{"formula": "Ti3Co2Ni2Si5", "sg": "Pmm2", "xc": "MACE-MPA-0 (machine-learned potential)", "average volume per atom [Å³ per atom]": 14.1}